cubic GeTe(100)/cubic CdSe(110) interface
functional: r2SCAN+rVV10 with HSE06 band edges
valence offset (film less substrate): 1.55 eV
conduction offset (film less substrate): 0.44 eV

rhombohedral NaScO₂(101̄4)/cubic LaAlO₃(110) interface
functional: r2SCAN+rVV10 with HSE06 band edges
valence offset (film less substrate): 0.32 eV
conduction offset (film less substrate): 1.23 eV

tetragonal AgAlSe₂(101)/tetragonal AgGaSe₂(101) interface
functional: r2SCAN+rVV10 with HSE06 band edges
remark: not checked against measurements
valence offset (film less substrate): -0.35 eV
conduction offset (film less substrate): 0.58 eV

C2/m As2Te3(201) on P4/nmm NaMgAs(001)
functional: r2SCAN+rVV10 with HSE06 band edges
valence offset (film less substrate): -0.49 eV
conduction offset (film less substrate): -1.58 eV

tetragonal AlGaAs₂(112) [zincblende (110)]/tetragonal ZnSiAs₂(110) interface, fit 3
functional: r2SCAN+rVV10 with dielectric-dependent hybrid r2SCAN band edges
remark: not checked against measurements
valence offset (film less substrate): -0.15 eV
conduction offset (film less substrate): -0.07 eV

tetragonal SnO(001)/rhombohedral CaGa₂As₂(101̄4) interface
functional: r2SCAN+rVV10 with HSE06 band edges
valence offset (film less substrate): -0.94 eV
conduction offset (film less substrate): -1.10 eV

cubic CuBr(110)/cubic Ge(110) interface, fit 2
functional: r2SCAN+rVV10 with dielectric-dependent hybrid r2SCAN band edges
remark: this method missed its lab check
valence offset (film less substrate): -1.08 eV
conduction offset (film less substrate): 0.98 eV
expt.: the interface of Ge with CuBr: valence band offset 0.7 eV (Ge's edge is the higher, photoemission), conduction band offset 1.6 eV (in size, photoemission)

HfO₂(100) [Pca2₁]/rhombohedral NiTiO₃(101̄1) interface
functional: r2SCAN+rVV10 with HSE06 band edges
valence offset (film less substrate): -0.48 eV
conduction offset (film less substrate): 1.40 eV

tetragonal CuAlTe₂(001)/tetragonal CdSnP₂(100) interface, fit 2
functional: r2SCAN+rVV10 with HSE06 band edges
remark: not checked against measurements
valence offset (film less substrate): 0.60 eV
conduction offset (film less substrate): 1.51 eV

cubic AlAs(100)/cubic CuBr(100) interface, fit 2
functional: r2SCAN+rVV10 with HSE06 band edges
remark: not checked against measurements
valence offset (film less substrate): -0.29 eV
conduction offset (film less substrate): -0.50 eV

I-42d CuInSe2(103) on I-42d AgGaSe2(103), fit 2
functional: r2SCAN+rVV10 with HSE06 band edges
remark: not checked against measurements
valence offset (film less substrate): 0.30 eV
conduction offset (film less substrate): -0.35 eV

cubic BP(110)/cubic GaAs(110) interface
functional: r2SCAN+rVV10 with HSE06 band edges
valence offset (film less substrate): -0.15 eV
conduction offset (film less substrate): 0.49 eV